Computed values

With DFT (r2SCAN), we obtain for EuCo2As2 (I4/mmm) an interband ε2 (3 eV) of 7.6 and an interband ε2 (5 eV) of 9.2.

With DFT (r2SCAN), we obtain for Sc5NbN6 (C2/m) an interband ε2 (3 eV) of 3.4 and an interband ε2 (5 eV) of 6.3.

Calculations on Cu2RuSc4 (R-3m) with DFT (r2SCAN) yield an interband ε2 (0.5 eV) of 60, an interband ε2 (0.75 eV) of 49, an interband ε2 (1 eV) of 35, an interband ε2 (1.25 eV) of 18, an interband ε2 (1.5 eV) of 13 and an interband ε2 (2 eV) of 14.

Calculations on ZnCuCa2 (R3m) with r2SCAN+rVV10 yield an interband ε2 (0.5 eV) of 70, an interband ε2 (0.75 eV) of 20, an interband ε2 (1 eV) of 11, an interband ε2 (1.25 eV) of 15, an interband ε2 (1.5 eV) of 11 and an interband ε2 (2 eV) of 4.6.

Calculations on Au4MgBa2Sb3 (P-4m2) with r2SCAN+rVV10 yield an interband ε2 (0.5 eV) of 30, an interband ε2 (0.75 eV) of 30, an interband ε2 (1 eV) of 22, an interband ε2 (1.25 eV) of 15, an interband ε2 (1.5 eV) of 14 and an interband ε2 (2 eV) of 20.

With DFT (r2SCAN), we obtain for Zr2Mg (Cmcm) an interband ε2 (0.5 eV) of 62, an interband ε2 (0.75 eV) of 52, an interband ε2 (1 eV) of 48, an interband ε2 (1.25 eV) of 42, an interband ε2 (1.5 eV) of 34 and an interband ε2 (2 eV) of 20.

Calculations on NiNbTi2 (P4/mmm) with DFT (r2SCAN) yield an interband ε2 (0.5 eV) of 92, an interband ε2 (0.75 eV) of 71, an interband ε2 (1 eV) of 56, an interband ε2 (1.25 eV) of 38, an interband ε2 (1.5 eV) of 27 and an interband ε2 (2 eV) of 20.

Calculations on Cu5Pd7Y (Imm2) with DFT (r2SCAN) yield an interband ε2 (3 eV) of 15 and an interband ε2 (5 eV) of 5.3.

With DFT (r2SCAN), we obtain for Mg3Pd2AuGa3 (P-62m) an interband ε2 (0.5 eV) of 77, an interband ε2 (0.75 eV) of 61, an interband ε2 (1 eV) of 52, an interband ε2 (1.25 eV) of 36, an interband ε2 (1.5 eV) of 35 and an interband ε2 (2 eV) of 15.

Calculations on Au5Pd6Ta (Cmmm) with DFT (r2SCAN) yield an interband ε2 (0.5 eV) of 77, an interband ε2 (0.75 eV) of 45, an interband ε2 (1 eV) of 34, an interband ε2 (1.25 eV) of 35, an interband ε2 (1.5 eV) of 38 and an interband ε2 (2 eV) of 32.

With DFT (r2SCAN), we obtain for GaAg (P-6m2) an interband ε2 (3 eV) of 9.1 and an interband ε2 (5 eV) of 3.0.

With DFT (r2SCAN), we obtain for SnPd2La (P63/mmc) an interband ε2 (0.5 eV) of 44, an interband ε2 (0.75 eV) of 21, an interband ε2 (1 eV) of 13, an interband ε2 (1.25 eV) of 9.2, an interband ε2 (1.5 eV) of 7.2 and an interband ε2 (2 eV) of 7.7.

Calculations on Co3Ge7 (Im-3m) with DFT (r2SCAN) yield an interband ε2 (0.5 eV) of 30, an interband ε2 (0.75 eV) of 30, an interband ε2 (1 eV) of 51, an interband ε2 (1.25 eV) of 34, an interband ε2 (1.5 eV) of 26 and an interband ε2 (2 eV) of 32.

With DFT (r2SCAN), we obtain for HfTiMnFe (F-43m) an interband ε2 (3 eV) of 14 and an interband ε2 (5 eV) of 14.

With DFT (r2SCAN), we obtain for Ir5Nd (P6/mmm) an interband ε2 (0.5 eV) of 147, an interband ε2 (0.75 eV) of 88, an interband ε2 (1 eV) of 55, an interband ε2 (1.25 eV) of 47, an interband ε2 (1.5 eV) of 35 and an interband ε2 (2 eV) of 21.

Calculations on Zn5PdRh4 (P4/mmm) with DFT (r2SCAN) yield an interband ε2 (3 eV) of 11 and an interband ε2 (5 eV) of 5.0.